Relaxed structures from a DFT study of an As dangling bond (backed by two Ga and one Al) near the interface of Al2O3 on As-terminated GaAs(001)

They can include metastable forms and reference structures, such as a clean host or a free molecule. Learned potentials proposed many of the starting structures, and made any amorphous part.

A reaction's end (Al56As56Ga48H6O79), relaxed in HSE06:
245
Lattice="11.3358 0 0 0 11.3358 0 -0.0883 -0.3394 31.3893" pbc="T T T"
As 9.76 3.599 0.01
As 7.565 7.35 0.308
As 0.805 0.307 0.361
As 4.125 3.987 0.426
As 1.727 7.085 0.369
As 10.315 9.943 0.578
As 4.861 10.159 0.741
As 6.585 0.562 0.924
Ga 8.665 5.343 1.389
Ga 11.126 2.487 1.657
Ga 2.792 5.421 1.825
Ga 5.539 2.661 1.876
Ga 0.123 8.077 1.89
Ga 5.916 8.193 1.893
Ga 2.748 11.025 1.875
Ga 8.604 10.918 2.088
As 1.355 3.873 3.12
As 7.185 4.027 3.06
As 9.896 6.695 3.142
As 4.313 6.816 3.191
As 4.134 1.186 3.282
As 9.935 1.158 3.329
As 1.472 9.543 3.328
As 7.159 9.555 3.469
Ga 8.466 2.612 4.635
Ga -0.011 5.302 4.574
Ga 5.729 5.361 4.564
Ga 2.749 2.596 4.688
Ga 2.913 8.144 4.707
Ga 8.597 8.082 4.733
Ga 0.044 11.021 4.689
Ga 5.63 11.073 4.678
As 4.27 3.979 6.023
As 1.429 6.708 6.029
As 1.419 1.114 6.112
As 7.081 1.148 6.051
As 9.918 3.953 6.075
As 7.097 6.723 6.093
As 4.263 9.623 6.102
As 9.97 9.584 6.087
Ga 5.653 2.549 7.464
Ga 11.313 2.513 7.501
Ga 2.847 5.346 7.486
Ga 8.507 5.332 7.52
Ga 0.048 8.149 7.47
Ga 5.69 8.188 7.486
Ga 2.838 11.027 7.524
Ga 8.505 11.021 7.458
As 4.268 1.124 8.902
As 9.905 1.089 8.909
As 1.419 3.921 8.9
As 7.072 3.922 8.912
As 4.254 6.782 8.898
As 9.937 6.769 8.892
As 1.425 9.571 8.902
As 7.101 9.606 8.896
Ga 2.835 2.513 10.329
Ga 8.482 2.503 10.33
Ga -0.01 5.334 10.311
Ga 5.672 5.369 10.313
Ga 2.835 8.176 10.339
Ga 8.514 8.173 10.312
Ga -0.018 10.968 10.306
Ga 5.692 11.043 10.312
As 1.41 1.05 11.692
As 4.255 3.964 11.722
As 9.861 3.965 11.73
As 1.409 6.727 11.735
As 7.109 6.755 11.744
As 4.258 9.63 11.706
As 7.108 1.085 11.773
As 9.89 9.578 11.754
Ga 11.266 2.461 13.025
Ga 5.705 2.581 13.121
Ga 11.276 8.096 13.129
Ga 5.702 8.233 13.086
Ga 2.82 5.328 13.182
Ga 2.846 11.02 13.158
Ga 8.507 10.99 13.233
Ga 8.464 5.343 13.261
As 1.372 3.782 14.447
As 4.272 1.202 14.498
As 4.309 6.828 14.506
As 1.392 9.505 14.473
As 9.967 1.102 14.558
As 7.048 9.552 14.63
As 7.052 3.898 14.701
As 9.918 6.744 14.687
Ga 11.233 5.043 15.917
Ga 2.841 8.183 15.921
Ga 0.12 10.982 15.919
Ga 5.667 11.139 15.917
Ga 2.805 2.502 16.001
Ga 5.498 5.321 16.026
Ga 8.544 2.431 16.101
Ga 8.545 8.239 16.142
As 1.939 6.067 17
As 9.556 10.19 17.15
As 3.693 10.212 17.153
As 1.867 0.612 17.404
As 3.705 4.362 17.436
As 10.14 3.59 17.515
As 7.048 6.693 17.503
As 7.036 1.029 17.559
H 5.939 2.115 17.727
H 1.477 6.332 18.414
Al 8.687 5.2 18.572
Al 10.021 9.838 19.415
Al 4.216 10.243 19.502
O 9.72 6.105 19.672
Al 6.367 7.378 19.721
O 10.88 8.324 19.945
O 5.034 8.707 20.008
O 5.289 0.264 20.089
O 8.166 4.322 20.129
O 8.384 10.112 20.106
O 2.211 7.475 20.239
O 2.55 10.293 20.182
Al 7.257 0.113 20.266
O 2.708 1.967 20.279
Al 1.466 0.553 20.438
O 5.458 3.213 20.403
O 5.101 6.237 20.445
Al 1.166 9.059 20.403
O 0.044 10.64 20.425
O 8.254 1.581 20.54
Al 4.422 1.762 20.581
O 0.247 1.942 20.604
O 0.338 4.614 20.618
Al 3.918 7.532 20.709
Al 7.233 3.042 20.781
O 2.819 4.661 20.806
Al 1.529 5.891 20.785
O 7.716 7.733 20.785
Al 1.512 3.247 20.949
Al 9.867 4.746 20.898
Al 9.566 7.413 20.896
Al 4.573 4.666 21.103
Al 9.973 1.642 21.276
Al 7.845 9.226 21.848
O 9.675 3.254 22.039
O 9.705 6.048 22.137
O 9.579 8.893 22.129
O 7.189 10.91 22.098
O 1.038 9.037 22.175
O 1.751 0.615 22.309
O 4.376 1.67 22.35
O 3.746 7.708 22.441
Al 10.906 10.109 22.382
O 10.129 0.395 22.497
O 1.3 6.359 22.495
O 6.994 2.857 22.554
O 4.839 4.48 22.816
O 1.45 3.427 22.894
Al 2.052 7.895 23.016
O 4.083 10.229 22.984
Al 3.375 0.388 23.058
O 6.639 8.526 23.153
Al 4.902 8.809 23.278
Al 5.438 2.591 23.416
Al 8.548 3.035 23.379
Al 1.32 1.789 23.599
Al 7.498 0.216 23.727
Al 1.278 5.05 23.683
Al 9.476 5.927 23.851
O 8.619 1.538 24.219
O 11.165 10.297 24.186
O 8.422 4.503 24.284
O 5.998 0.91 24.355
O 8.708 7.391 24.413
Al 10.026 0.396 24.54
O 2.715 1.13 24.533
Al 4.58 5.027 24.536
O 2.768 5.6 24.521
O 8.63 10.406 24.541
O -0.051 1.772 24.639
O 11.039 5.355 24.581
O 2.032 8.437 24.681
Al 6.707 7.668 24.801
O 4.974 3.313 24.922
O 6.226 5.934 24.97
O 4.903 8.261 24.951
Al 9.095 8.877 25.301
Al 0.749 9.484 25.386
Al 7.432 4.867 25.748
Al 3.448 9.016 25.831
Al 5.594 0.352 25.989
O 4.216 10.605 26.002
Al 2.808 0.544 26.24
O 7.558 8.511 26.237
Al 2.744 6.06 26.296
O 10.696 8.712 26.272
Al -0.049 1.96 26.434
O 4.107 5.001 26.45
Al 10.755 5.135 26.401
O 1.888 10.309 26.373
O 10.265 0.475 26.493
O 8.898 5.609 26.494
Al 4.726 3.372 26.699
O 4.467 1.534 26.82
O 1.112 5.655 26.773
O 6.962 0.021 26.929
O 1.67 1.864 26.871
O 10.521 3.471 26.869
O 6.549 3.813 26.914
O 3.166 7.67 26.981
Al 7.693 8.42 27.961
Al 11.084 8.649 28.087
Al 10.286 0.261 28.259
Al 8.784 5.679 28.261
O 10.51 5.62 28.423
O 3.782 3.119 28.488
O 7.41 6.758 28.462
Al 6.937 0.113 28.642
O 11.093 1.773 28.642
Al 1.022 5.719 28.615
O 9.38 8.602 28.606
O 0.175 10.304 28.639
Al 4.451 1.365 28.696
Al 1.669 2.317 28.686
Al 6.836 3.551 28.675
O 1.014 7.575 28.655
Al 10.454 3.55 28.849
O 8.515 4.031 28.802
Al 2.947 7.662 28.802
O 2.689 0.77 28.918
O 0.926 3.958 28.87
O 5.156 -0.249 29.022
O 6.265 1.914 28.958
O 2.855 5.832 28.998
O 8.777 -0.038 29.133
O 7.074 9.501 29.226
O 5.721 4.876 29.294
O 4.826 7.744 29.321
O 2.953 9.392 29.352
Al 1.753 10.689 29.51
Al 3.974 4.53 29.569
Al 6.133 6.57 29.742
Al 4.76 9.518 29.731
Al 8.764 9.668 29.983
O 1.631 2.351 30.597
H 6.821 0.481 30.862
H 0.933 2.966 30.891
H 2.475 2.617 31.123
H 0.642 5.775 31.099

A reaction's end (Al56As56Ga48H6O79), relaxed in HSE06:
245
Lattice="11.3358 0 0 0 11.3358 0 -0.0883 -0.3394 31.3893" pbc="T T T"
As 9.872 3.78 0.043
As 3.57 3.593 0.294
As 0.835 0.423 0.365
As 7.403 7.361 0.384
As 1.808 7.211 0.452
As 10.308 10.052 0.57
As 4.816 10.207 0.746
As 6.525 0.631 0.921
Ga 8.553 5.376 1.434
Ga 11.21 2.603 1.63
Ga 5.349 2.741 1.755
Ga 2.778 5.373 1.773
Ga 0.089 8.162 1.904
Ga 2.729 11.086 1.896
Ga 5.82 8.258 1.952
Ga 8.557 11.002 2.079
As 7.066 4.027 3.009
As 9.857 6.746 3.131
As 1.341 3.935 3.176
As 4.252 6.814 3.18
As 4.119 1.227 3.295
As 9.935 1.241 3.274
As 1.444 9.602 3.341
As 7.138 9.613 3.472
Ga 8.414 2.636 4.585
Ga 5.694 5.39 4.562
Ga 11.276 5.357 4.588
Ga 2.733 2.624 4.71
Ga 8.567 8.128 4.731
Ga 2.859 8.158 4.701
Ga -0.007 11.088 4.678
Ga 5.606 11.113 4.686
As 7.058 1.187 6.049
As 4.247 4.016 6.036
As 1.385 6.745 6.043
As 1.385 1.148 6.116
As 9.856 3.985 6.051
As 7.068 6.757 6.083
As 4.23 9.64 6.083
As 9.943 9.63 6.082
Ga 5.633 2.583 7.468
Ga 11.269 2.553 7.486
Ga 2.816 5.38 7.491
Ga 8.471 5.364 7.516
Ga 0.013 8.193 7.475
Ga 5.658 8.217 7.478
Ga 2.809 11.048 7.513
Ga 8.478 11.058 7.457
As 4.243 1.147 8.89
As 9.879 1.122 8.907
As 1.384 3.95 8.892
As 7.048 3.954 8.918
As 4.229 6.812 8.898
As 9.907 6.798 8.887
As 1.401 9.601 8.906
As 7.074 9.634 8.888
Ga 2.808 2.537 10.317
Ga 8.459 2.532 10.332
Ga 5.646 5.398 10.314
Ga 11.299 5.364 10.308
Ga 2.812 8.204 10.341
Ga 8.487 8.201 10.306
Ga 11.295 11.001 10.305
Ga 5.667 11.07 10.307
As 1.392 1.076 11.689
As 4.231 3.985 11.715
As 9.842 3.989 11.73
As 1.39 6.75 11.733
As 7.088 6.78 11.742
As 9.87 9.601 11.747
As 4.24 9.656 11.706
As 7.087 1.107 11.772
Ga 11.249 2.483 13.025
Ga 5.684 2.603 13.118
Ga 11.258 8.121 13.124
Ga 5.685 8.257 13.086
Ga 2.805 5.348 13.18
Ga 2.83 11.047 13.157
Ga 8.49 11.01 13.231
Ga 8.444 5.366 13.258
As 1.36 3.799 14.445
As 4.256 1.225 14.501
As 4.3 6.845 14.505
As 1.38 9.526 14.468
As 9.954 1.118 14.556
As 7.036 9.569 14.632
As 7.037 3.916 14.698
As 9.903 6.762 14.68
Ga 11.221 5.062 15.909
Ga 2.83 8.203 15.913
Ga 0.107 10.996 15.92
Ga 5.66 11.162 15.914
Ga 2.791 2.524 16.008
Ga 5.49 5.338 16.029
Ga 8.533 2.449 16.096
Ga 8.537 8.251 16.141
As 1.921 6.094 16.992
As 3.692 10.225 17.147
As 9.551 10.196 17.155
As 1.859 0.62 17.408
As 3.687 4.389 17.437
As 10.147 3.592 17.503
As 7.066 6.683 17.508
As 7.035 1.042 17.558
H 5.938 2.128 17.733
H 1.455 6.367 18.401
Al 8.707 5.19 18.59
Al 10.031 9.816 19.413
Al 4.235 10.228 19.495
O 9.741 6.087 19.697
Al 6.389 7.364 19.726
O 10.893 8.306 19.943
O 5.05 8.691 19.999
O 5.307 0.252 20.084
O 8.191 4.307 20.142
O 8.397 10.097 20.11
O 2.227 7.448 20.24
O 2.565 10.268 20.161
Al 7.27 0.098 20.279
O 2.729 1.958 20.26
Al 1.481 0.537 20.399
O 5.481 3.212 20.408
Al 1.184 9.036 20.389
O 0.061 10.619 20.413
O 5.124 6.223 20.453
O 8.264 1.568 20.552
Al 4.444 1.76 20.564
O 0.262 1.928 20.605
O 0.359 4.597 20.622
Al 3.935 7.515 20.703
Al 7.251 3.034 20.797
O 2.844 4.645 20.812
Al 1.551 5.869 20.803
O 7.738 7.714 20.791
Al 1.534 3.232 20.942
Al 9.888 4.73 20.922
Al 9.588 7.393 20.917
Al 4.595 4.658 21.124
Al 9.987 1.627 21.279
Al 7.868 9.208 21.852
O 9.694 3.235 22.054
O 9.602 8.871 22.131
O 7.204 10.889 22.102
O 9.735 6.025 22.171
O 1.062 9.011 22.161
O 1.784 0.585 22.267
O 4.404 1.663 22.332
O 3.767 7.683 22.435
Al 10.935 10.083 22.365
O 10.143 0.362 22.482
O 1.325 6.331 22.515
O 7.011 2.865 22.57
O 4.855 4.472 22.838
O 1.479 3.412 22.889
O 4.141 10.205 22.932
Al 3.414 0.355 23.005
Al 2.076 7.874 23.012
O 6.675 8.499 23.159
Al 4.936 8.777 23.267
Al 5.448 2.588 23.42
Al 8.565 3.026 23.399
Al 1.355 1.76 23.549
Al 7.51 0.194 23.731
Al 1.309 5.027 23.713
Al 9.525 5.899 23.897
O 8.64 1.511 24.208
O 11.199 10.277 24.168
O 6.014 0.9 24.349
O 8.474 4.474 24.34
O 8.742 7.364 24.439
Al 10.044 0.36 24.492
O 2.749 1.097 24.477
O 8.65 10.379 24.537
O -0.03 1.738 24.574
Al 4.607 5.018 24.57
O 11.088 5.338 24.642
O 2.783 5.573 24.563
O 2.062 8.436 24.667
Al 6.742 7.635 24.806
O 4.977 3.287 24.937
O 4.929 8.214 24.935
O 6.274 5.904 24.989
Al 9.113 8.857 25.321
Al 0.777 9.475 25.378
Al 7.479 4.858 25.807
Al 3.482 8.967 25.809
O 4.248 10.563 25.936
Al 5.609 0.333 25.98
Al 2.859 0.496 26.155
Al -0.022 1.918 26.343
O 7.575 8.489 26.254
O 10.724 8.715 26.272
Al 2.763 6.009 26.358
O 1.915 10.3 26.369
O 10.3 0.455 26.467
O 4.167 5.003 26.462
Al 10.819 5.092 26.487
O 8.932 5.593 26.572
Al 4.745 3.354 26.712
O 4.456 1.482 26.817
O 1.698 1.797 26.791
O 6.976 0.022 26.919
O 10.592 3.399 26.884
O 1.179 5.554 26.893
O 6.558 3.803 26.951
O 3.183 7.652 26.975
Al 7.706 8.384 27.981
Al 11.118 8.651 28.084
Al 10.314 0.262 28.233
O 3.807 3.122 28.411
O 10.577 5.443 28.394
Al 8.83 5.649 28.362
Al 1.7 2.288 28.523
O 7.41 6.728 28.506
Al 6.936 0.102 28.631
O 1.035 7.577 28.639
O 9.407 8.593 28.603
Al 4.454 1.373 28.716
O 11.171 1.723 28.679
Al 6.826 3.548 28.716
O 0.188 10.307 28.651
O 8.51 3.992 28.847
Al 1.05 5.671 28.83
Al 2.938 7.674 28.782
Al 10.533 3.49 28.878
O 5.138 -0.26 28.997
O 6.253 1.902 28.975
O 1.05 3.824 29.015
O 2.904 5.851 29.049
O 8.799 -0.002 29.099
O 2.661 0.871 29.069
O 7.117 9.523 29.213
O 4.823 7.781 29.304
O 2.927 9.424 29.342
O 5.682 4.838 29.403
Al 1.737 10.725 29.549
Al 3.916 4.466 29.61
Al 6.085 6.563 29.748
Al 4.717 9.534 29.74
Al 8.801 9.719 29.942
H 9.735 6.227 30.175
H 9.079 6.578 30.333
O 0.635 5.872 30.663
H 6.816 0.443 30.853
H 0.142 5.125 31.086
